compound	symmetry	theory	result
Y₃Pd₈In	R3m, No. 160	DFT (r2SCAN)	ρλ product along the least favorable axis 24.2 ×10⁻¹⁶ Ω m²
ordered Zr₀.₅Ti₀.₅Ga₃	P4/mmm, No. 123	DFT (r2SCAN)	ρλ product along the least favorable axis 9.51 ×10⁻¹⁶ Ω m²
Sr₃Mg₂Al₉	Immm, No. 71	DFT (r2SCAN)	ρλ product along the least favorable axis 27.7 ×10⁻¹⁶ Ω m²
La₂Ni₄In₃	Cmce, No. 64	DFT (r2SCAN)	ρλ product along the least favorable axis 33.5 ×10⁻¹⁶ Ω m²
SrCa2Au	Pnma	DFT (r2SCAN)	ρλ product along the least favorable axis 33.9 ×10⁻¹⁶ Ω m²; spin polarization of the current 13 %
Mo₅B₃	I4/mcm, No. 140	DFT (r2SCAN)	ρλ product along the least favorable axis 9.43 ×10⁻¹⁶ Ω m²
Co₃Ni₁₂Ga	P4/mmm, No. 123	DFT (r2SCAN)	ρλ product along the least favorable axis 13.4 ×10⁻¹⁶ Ω m²; spin polarization of the current 56 %
Sc5Cu4In	P4/mmm	DFT (r2SCAN)	ρλ product along the least favorable axis 15.4 ×10⁻¹⁶ Ω m²
Hf₃PdPt₂ZnIn₂	Amm2, No. 38	DFT (r2SCAN)	ρλ product along the least favorable axis 345 ×10⁻¹⁶ Ω m²
Hf₃Nb₃Ru₁₀B₄	Amm2, No. 38	DFT (r2SCAN)	ρλ product along the least favorable axis 53.3 ×10⁻¹⁶ Ω m²
ErIrSn	P6̄2m, No. 189	DFT (r2SCAN)	ρλ product along the least favorable axis 25.5 ×10⁻¹⁶ Ω m²
Sr₄Pt₂Al₃	C2/m, No. 12	DFT (r2SCAN)	ρλ product along the least favorable axis 46.5 ×10⁻¹⁶ Ω m²
Cu₂V₇S₁₂	P1̄, No. 2	DFT (r2SCAN)	ρλ product along the least favorable axis 200 ×10⁻¹⁶ Ω m²; spin polarization of the current 100 %
LaAg₅	P6/mmm, No. 191	DFT (r2SCAN)	ρλ product along the least favorable axis 16.7 ×10⁻¹⁶ Ω m²
Y3Ru2Ag	P4/mmm	DFT (r2SCAN)	ρλ product along the least favorable axis 24.2 ×10⁻¹⁶ Ω m²
Cu₄AlS₄	I4̄2m, No. 121	DFT (r2SCAN)	ρλ product along the least favorable axis 22.6 ×10⁻¹⁶ Ω m²
LaY₂RhAl₃Si₂	Amm2, No. 38	DFT (r2SCAN)	ρλ product along the least favorable axis 41.6 ×10⁻¹⁶ Ω m²
SrPd₂Au₄	I4/mmm, No. 139	DFT (r2SCAN)	ρλ product along the least favorable axis 31.5 ×10⁻¹⁶ Ω m²
SrY₃Fe₄O₁₂	Pm, No. 6	r2SCAN+U	ρλ product along the least favorable axis 250 ×10⁻¹⁶ Ω m²; spin polarization of the current 3 %
Fe₂Ni	P3̄m1, No. 164	DFT (r2SCAN)	ρλ product along the least favorable axis 7.27 ×10⁻¹⁶ Ω m²; spin polarization of the current 57 %
Sr₂Rh₁₂Si₇	P6̄, No. 174	DFT (r2SCAN)	ρλ product along the least favorable axis 42.3 ×10⁻¹⁶ Ω m²
ZrMnNi	Amm2, No. 38	DFT (r2SCAN)	ρλ product along the least favorable axis 26.1 ×10⁻¹⁶ Ω m²; spin polarization of the current 52 %
PdP₄	P2₁/c, No. 14	DFT (r2SCAN)	ρλ product along the least favorable axis 22.3 ×10⁻¹⁶ Ω m²
SrNi₅Ge₃	Cmcm, No. 63	DFT (r2SCAN)	ρλ product along the least favorable axis 24.6 ×10⁻¹⁶ Ω m²